a film of CoAl(110) on InGaO₃(112̄0) was studied in r2SCAN+rVV10 (remark: this method failed a lab check: work of separation), where its separation work equals 1.96 J/m².
a film of LaRh₂(100) on Bi₂Ru₂O₇(100) was studied in r2SCAN+rVV10, where its separation work equals 3.87 J/m², its shortest distance across the interface equals 2.28 angstrom and its contact potential across the interface equals -2.38 eV.
Within r2SCAN+rVV10, P-4m2 AlInP2(100) [zincblende (110)] on P-4m2 AlGaAs2(100) [zincblende (110)] is found to have a separation work of 2.14 J/m², a minimum film–substrate interatomic distance of 2.36 angstrom and an interfacial dipole step Δ_dip of 0.08 eV.
Within r2SCAN+rVV10, Sb(0001) on SiO2(110) (rutile structure) (remark: this method failed a lab check: a work of adhesion's change between two substrates) is found to have an ideal work of separation (W_sep) of 0.29 J/m², a W_adh (upper limit 2 × metal surface energy) of 0.29 J/m² and a Young's contact angle of 91 deg.
Within r2SCAN+rVV10, P63/mmc Ta2AlC(0001) on P-1 In4Sn3O12(001) (remark: this method failed a lab check: work of separation) is found to have a separation work of 3.71 J/m².
a film of AgAlS₂(103) on ZnSnF₆(011̄2) was studied in r2SCAN+rVV10, where its separation work equals 1.14 J/m², its shortest distance across the interface equals 1.73 angstrom and its interface dipole (ID) equals 0.14 eV.
F-43m CuBr(110) on I-42d ZnSnAs2(110) was studied in r2SCAN+rVV10, where its separation work equals 0.84 J/m², its minimum film–substrate interatomic distance equals 2.28 angstrom and its interfacial dipole step Δ_dip equals 0.05 eV.
a film of MoP₂(010) on Nb₂Se(100) was studied in r2SCAN+rVV10, where its separation work equals 1.38 J/m², its shortest distance across the interface equals 2.41 angstrom and its contact potential across the interface equals 0.90 eV.
a film of Pt₂Si(112) on Zn₃P₂(100) was studied in r2SCAN+rVV10 (remark: this method failed a lab check: work of separation), where its separation work equals 2.03 J/m².
a film of RuTe₂(110) on tetragonal ZrO₂(100) was studied in r2SCAN+rVV10, where its separation work equals 0.73 J/m², its shortest distance across the interface equals 1.94 angstrom and its interface dipole (ID) equals 1.48 eV.
Within r2SCAN+rVV10, a film of TiO₂(101) [I4₁/amd] on La₂Hf₂O₇(110) is found to have a separation work of 1.15 J/m², a shortest distance across the interface of 1.86 angstrom and an interface dipole (ID) of 1.66 eV.
Within r2SCAN+rVV10, a film of Cr(100) on Hf₃Te₂(001) is found to have a separation work of 1.19 J/m², a shortest distance across the interface of 2.68 angstrom and a contact potential across the interface of -0.25 eV.